Compound	Functional	ZPL position [eV]	Total HR factor (S)	Excited-state radiative lifetime [ns]	Projection of the Stark dipole onto the z axis [D]
charge-neutral OV in 3C-SiC with a pair of germanium atoms in cap positions at an applied strain of (+1.5, +1.5, −1.5)%	PBE	1.150	0.832	41.7	-1.33